Calculated properties

compound & symmetry & case & method & remark & result \\
\hline
Ti2Ru3BiSb & Cm & - & r2SCAN meta-GGA & - & hole conductivity effective mass (directional harmonic mean) 0.591 mₑ \\
ZnCdGaNO2 & P21 & - & DFT (PBEsol) & - & hole conductivity effective mass (directional harmonic mean) 0.999 mₑ; mixing energy relative to Zn$_2$GaNO$_2$ and Cd$_2$GaNO$_2$ in the Cmc21 structure 0.597 meV per atom \\
orthorhombic InAlTe$_3$ & Cmc2$_1$, No. 36 & - & r²SCAN+D3(BJ)-ATM & - & hole conductivity effective mass (directional harmonic mean) 0.684 mₑ \\
monoclinic ordered Hf$_{0.5}$Zr$_{0.5}$S$_{1.5}$Se$_{0.5}$ & C2/m, No. 12 & - & r²SCAN+rVV10 & - & hole conductivity effective mass (directional harmonic mean) 0.756 mₑ \\
orthorhombic CsNa$_2$F$_3$ & Immm, No. 71 & - & DFT-LDA & doubtful & hole conductivity effective mass (directional harmonic mean) 2.476 mₑ \\
monoclinic ZrTeS$_4$ & P2/m, No. 10 & 2D form, 1-layer-thick film & rVV10 & - & hole conductivity effective mass (directional harmonic mean) 0.316 mₑ \\
rhombohedral Pb$_2$MgN$_6$Ge$_6$O$_6$ & R$\bar{3}$, No. 148 & - & DFT (PBEsol) & - & hole conductivity effective mass (directional harmonic mean) 3.069 mₑ \\
orthorhombic BaPb$_4$Se$_5$ & Immm, No. 71 & - & BEEF-vdW & doubtful & hole conductivity effective mass (directional harmonic mean) 0.272 mₑ \\
CsVCl6 & F-43m & - & r²SCAN+SOC & doubtful & hole conductivity effective mass (directional harmonic mean) 3.080 mₑ \\
monoclinic NbTeI$_3$ & P2/c, No. 13 & 2D form, 1-layer-thick film & DFT-LDA & doubtful & hole conductivity effective mass (directional harmonic mean) 0.835 mₑ \\
Cs2SnBrCl3I2 & Fmm2 & - & SCAN+rVV10 & doubtful & hole conductivity effective mass (directional harmonic mean) 1.113 mₑ \\
Ba3PbO4 & Amm2 & - & MVS & - & hole conductivity effective mass (directional harmonic mean) 0.479 mₑ \\
CsRbSn4Br10 & I422 & - & r2SCAN meta-GGA & - & hole conductivity effective mass (directional harmonic mean) 1.710 mₑ; mixing energy relative to RbSn$_2$Br$_5$ and CsSn$_2$Br$_5$ in the I4/mcm structure 0.666 meV per atom \\
monoclinic antimony selenide (Sb$_2$Se$_3$) & P2$_1$/c, No. 14 & - & r²SCAN+D3(BJ) & - & hole conductivity effective mass (directional harmonic mean) 0.495 mₑ \\
monoclinic ordered GaP$_{0.2}$As$_{0.6}$Sb$_{0.2}$ & Cm, No. 8 & - & r2SCAN meta-GGA & - & hole conductivity effective mass (directional harmonic mean) 0.127 mₑ \\
triclinic KGeTe$_3$ & P$\bar{1}$, No. 2 & - & HSE06 hybrid DFT & doubtful & hole conductivity effective mass (directional harmonic mean) 0.677 mₑ \\
Mg2GaIn3O8 & R3m & - & LAK & - & hole conductivity effective mass (directional harmonic mean) 1.404 mₑ \\
Y2HoCs3Se6 & C2/m & - & r2SCAN meta-GGA & - & hole conductivity effective mass (directional harmonic mean) 0.460 mₑ; largest atomic spin magnetic moment 3.842 μ_B \\
In3SeF7 & P3m1 & - & rVV10 & doubtful & hole conductivity effective mass (directional harmonic mean) 2.946 mₑ \\
monoclinic ordered Cd$_2$SnSe$_{1.5}$S$_{2.5}$ & Pm, No. 6 & - & DFT (PBEsol) & - & hole conductivity effective mass (directional harmonic mean) 0.383 mₑ; mixing energy relative to Cd$_2$SnSe$_4$ and Cd$_2$SnS$_4$ in the I$\bar{4}$2m structure 1.493 meV per atom \\
FrICl2 & R-3m, rhombohedral & - & rVV10 & - & hole conductivity effective mass (directional harmonic mean) 1.651 mₑ \\
orthorhombic TiSnSi$_2$O$_8$ & Pmmm, No. 47 & - & LDA+U & - & hole conductivity effective mass (directional harmonic mean) 1.664 mₑ \\
tetragonal Tl$_2$MnSiSe$_4$ & I$\bar{4}$2m, No. 121 & - & r²SCAN+rVV10 & not the ground state & hole conductivity effective mass (directional harmonic mean) 0.763 mₑ; largest atomic spin magnetic moment 4.481 μ_B \\
monoclinic Tl$_2$InN$_3$O$_6$ & C2, No. 5 & - & r2SCAN meta-GGA & - & hole conductivity effective mass (directional harmonic mean) 1.671 mₑ; G$_{VRH}$ 8.97 GPa; Young's modulus E in the Hill approximation 23.97 GPa; Voigt-Reuss-Hill Poisson ratio ν$_{VRH}$ 0.335; polycrystalline P-wave velocity 2.527 km/s; polycrystalline shear wave velocity 1.258 km/s \\
tetragonal BeCdSnSiP$_4$ & I$\bar{4}$, No. 82 & - & r2SCAN meta-GGA & - & hole conductivity effective mass (directional harmonic mean) 0.263 mₑ; G$_{VRH}$ 46.09 GPa; Young's modulus E in the Hill approximation 116.0 GPa; elastic stiffness c11 120.2 GPa; elastic stiffness c12 56.50 GPa; elastic stiffness c13 59.06 GPa \\
tetragonal CuAgB$_2$Se$_4$ & I$\bar{4}$, No. 82 & - & DFT (PBEsol) & doubtful & hole conductivity effective mass (directional harmonic mean) 0.474 mₑ \\
monoclinic ordered BeHg$_{0.5}$Zn$_{0.5}$Te$_2$ & Cm, No. 8 & - & DFT (PBEsol) & - & hole conductivity effective mass (directional harmonic mean) 0.241 mₑ \\
rhombohedral Mn$_3$PtS$_8$ & R$\bar{3}$m, No. 166 & 2D form, 1-layer-thick film & r²SCAN+rVV10 & - & hole conductivity effective mass (directional harmonic mean) 0.745 mₑ; largest atomic spin magnetic moment 3.126 μ_B \\
monoclinic Ir$_2$BiAsS$_2$ & P2$_1$, No. 4 & - & r2SCAN meta-GGA & - & hole conductivity effective mass (directional harmonic mean) 0.466 mₑ; G$_{VRH}$ 93.45 GPa; Young's modulus E in the Hill approximation 232.7 GPa; mixing energy relative to IrBiS and IrAsS in the P213 structure 65.13 meV per atom; Voigt-Reuss-Hill Poisson ratio ν$_{VRH}$ 0.245; polycrystalline P-wave velocity 4.975 km/s \\
monoclinic Sn$_2$WMo$_2$S$_{10}$ & Cm, No. 8 & - & rVV10 & doubtful & hole conductivity effective mass (directional harmonic mean) 0.359 mₑ \\
monoclinic RbGeF$_2$Cl & P2$_1$/m, No. 11 & - & vdW-DF-C09 & doubtful & hole conductivity effective mass (directional harmonic mean) 1.290 mₑ \\
orthorhombic ordered In$_{0.5}$Al$_{0.5}$P$_{0.25}$Sb$_{0.25}$As$_{0.5}$ & Cmm2, No. 35 & - & DFT (PBEsol) & - & hole conductivity effective mass (directional harmonic mean) 0.110 mₑ; G$_{VRH}$ 30.67 GPa; Young's modulus E in the Hill approximation 78.93 GPa; max. Γ phonon freq. (computed cell) 373.5 1/cm; mixing energy relative to In$_2$Al$_2$PAs$_3$ and In$_2$Al$_2$PSb$_3$ in the Cmm2 structure 16.58 meV per atom; Voigt-Reuss-Hill Poisson ratio ν$_{VRH}$ 0.287 \\